DFT results

orthorhombic Li₃Ba₂AgTe₄ (space group Pmc2₁) | DFT (r2SCAN) | signed distance to the hull of all other phases (positive above) 25 meV/atom
orthorhombic Na₂PtO₂ (space group Immm), temperature: 300 | Boltzmann equation in PET-MAD, on a structure that the potential relaxed and DFT didn't | relative weight of the Wigner coherence term in κ_lat at room temperature (BTE with an ML interatomic potential) 0.88 % | four-phonon scattering rate normalized to the total rate for heat-carrying phonons at room temperature (BTE with MLP force constants) 15.0 % | phonon mean free path at 50% cumulative lattice thermal conductivity at room temperature (BTE, machine-learning potential) 39.1 nm | MLIP lattice thermal conductivity in the a direction at room temperature from the phonon BTE 9.19 W m-1 K-1 | phononic thermal conductivity κ_ph parallel to the crystallographic b axis at room temperature from the BTE with a machine learning potential (MLP) 38.09 W m-1 K-1 | κ_L,c(300 K) from MLIP + phonon BTE 5.63 W m-1 K-1
orthorhombic V₂Zn (space group Fmmm) | DFT (r2SCAN) | net magnetic moment μ 0.00 μ_B/atom
HfSi (space group F-43m) | hybrid DFT (HSE06) | calculated bandgap energy 0.55 eV
rhombohedral Hf₂C (space group R-3m) | DFT (r2SCAN) | mean atomic volume 16.3 Å^3/atom
hexagonal CaPd₅ (space group P6/mmm) | linear response in r²SCAN | electron-phonon coupling constant λ 0.44
monoclinic LiLa₂O₂(AsO₄) (space group C2) | DFT (r2SCAN) | net magnetic moment μ 0.00 μ_B/atom
NdInO3 (space group P63cm), gap: G0W0 | the Bethe-Salpeter equation (on r²SCAN's bands) | lowest singlet exciton binding energy from the Bethe–Salpeter equation 0.299 eV | energy separation from S_1 to the first bright excitonic state 64 meV | offset above S_1 of the lowest singlet exciton that is not optically dark 64 meV | total oscillator strength per unit volume of the lowest-energy bright exciton 0.97 per nm³ | oscillator strength of the first bright exciton along its strongest polarization direction 1.5 per nm³ | singlet–triplet energy gap ΔE_ST 89.0 meV